Calculated properties

We ran r2SCAN on Ca on Hf's site in monoclinic HfO2 (space group P21/c) (net spin 0 μB at charge 0 and 1 μB at charge -1, in a metastable form at charge -1) (remark: one charge is never the lowest (negative U)) and found that its mass-weighted displacement ΔQ between charge states 0 and -1 is 7.68 amu^½ Å and its peak atomic displacement for the 0/-1 charge-state pair is 1.34 Å.